Computed values

- H2O/Mo(321) adsorption system: rev-vdW-DF2 (remark: this method missed its lab check on binding energies) harmonic Gibbs free energy of adsorption at 10 Pa and 200 °C 0.23 eV, harmonic Gibbs free energy of adsorption at 10 Pa and 300 °C 0.45 eV, harmonic Gibbs free energy of adsorption at 10 Pa and 400 °C 0.66 eV
- Y2MgCu2 (P4/mbm), r2SCAN structure: LAK ρ₀λ product along a (constant mean free path approximation) 12.5 ×10⁻¹⁶ Ω m², ρ₀λ product along c (constant mean free path approximation) 10.1 ×10⁻¹⁶ Ω m², ρλ (constant λ, from direction-averaged σ) 11.6 ×10⁻¹⁶ Ω m²
- lone magnesium atom on a free-standing one-layer 1T-TiS2 membrane with two S vacancies, one in each face and as near each other as possible: rev-vdW-DF2 on r2SCAN+rVV10 geometries (remark: the same calculation in r2SCAN+rVV10 missed its lab check; the empty opening is metastable) E_ads at the most favorable site, referenced to the isolated atom, positive for binding 1.81 eV, transition-state energy for penetration relative to the free atom -0.72 eV, most favourable site energy, adatom on the perfect sheet taken as zero 0.62 eV, energy at the top of the pass-through path measured from the adatom state on the pristine monolayer 1.71 eV
- hydroxylated monoclinic HfO2(-111), with 2.3 terminal OH and 2.3 bridging OH per nm², reaction O-Hf(NEt2)3* + H2O → O-Hf(NEt2)2(OH)* + HNEt2 (co-reactant's ligand exchange; following O-H* + Hf(NEt2)4 → O-Hf(NEt2)3* + HNEt2; the grafted Hf is bonded to two O of the surface), 1.31 nm² cell: ωB97M-V//r2SCAN+rVV10 (remark: not checked against measurements; includes a rearrangement after desorption) ΔE_des of the gaseous product -0.72 eV
- SeF + F⁺ dissociation channel of isolated SeF2⁺: ωB97M-V//ωB97X-D3(BJ) (remark: not checked against measurements) ΔE of dissociation at 0 K 11.14 eV
- β-Si3N4 (P63/m), Si self-interstitial (Si_i), charge +3, spin 1/2, about Cs symmetry, nucleus: Si with 4 N at 1.64 to 1.81 Å and 2 Si at 2.44 to 2.46 Å, part of the defect, 2.46 Å from the atom with the most spin: PBEsol on HSE06 geometries (remark: the isotropic part lacks core polarization) ²⁹Si isotropic hyperfine coupling constant -5.86 MHz, axial spin-dipolar term b of the ²⁹Si A-tensor (A∥ = a_iso + 2b) 0.27 MHz
- H at the (11-23)[1-100] symmetric tilt grain boundary of hcp Ru, most stable site, one solute atom per 0.83 nm²: r²SCAN shortest H-Ru distance from the solute 1.83 angstrom, H solute charge from Bader analysis -0.18 e, atomic volume of the H solute (Voronoi) 9.3 Å^3
- amorphous Al2O3 with 7.2 OH/nm², reaction [C2H3O2]* + Hf(NMe2)4 → NMe2* + [C2H3O2]Hf(NMe2)3* (Hf(NMe2)4 = tetrakis(dimethylamido)hafnium) at a full inhibitor layer of acetic acid (bound by AcOH + OH* → C2H3O2* + H2O; 5.4 per nm²), less one molecule per cell,, 1.11 nm² cell, gas at 10 Pa: transition-state theory on optB88-vdW//r2SCAN+rVV10 (remark: not checked against measurements; in the adsorbed product the ligand only bridges to the surface; one patch of a glass that a learned potential made; the reference layer relaxed to a lower form; the slab has a lower form; with estimated vibrations) log10 of the reverse rate constant in s⁻¹ at 250 °C -1.3
- gas-phase reaction HfCpCl3 + Si(CH3)(OSiH3)3 → Hf(CH3)Cl3 + Si(OSiH3)3(cyclo[CHCHCHCHCH]), second reactant: a molecular model of a methyl; surface modeled: a low-k organosilicate: ωB97M-V//ωB97X-D3(BJ) (remark: not checked against measurements) 298 K reaction enthalpy 182.3 kJ/mol, free enthalpy of reaction Δ_rG at 100 °C and 1 bar 179.1 kJ/mol, free enthalpy of reaction Δ_rG at 200 °C and 1 bar 178.3 kJ/mol, free enthalpy of reaction Δ_rG at 300 °C and 1 bar 177.4 kJ/mol, free enthalpy of reaction Δ_rG at 400 °C and 1 bar 176.5 kJ/mol
- gas-phase dissociative electron attachment e⁻ + nPrOH → CH3CH2CH2O + H⁻, parent molecule: 1-propanol: B2GP-PLYP-D3(BJ)//ωB97X-D3(BJ) (remark: not checked against measurements) thermochemical threshold at 0 K 3.81 eV
- non-crystalline InGaZnO4, Ga atom (bonded to 4 O; 3.68 Å from the defect) at interstitial H (charge -1; as H on metal; nearest metals Ga at 1.6 Å, Zn at 1.7 Å, In at 2.9 Å, Zn at 3.0 Å and Zn at 3.5 Å): r²SCAN (remark: such values missed their lab check; a learned potential made the glass; usually not the lowest form at this charge; includes a lasting rearrangement of the glass) C_Q(⁷¹Ga) -17.1 MHz, EFG tensor asymmetry 0.23
- wz-GaN:Ca,Si with 16.7% Ca and 16.7% Si as percentages of all cation sites, stress-free, one quasi-random Ga32Ca8Si8N48 cell: r2SCAN+rVV10 mean Born effective charge of N, ⊥ c -2.68 e, mean Z*_33 of N (3 ∥ c) -2.76 e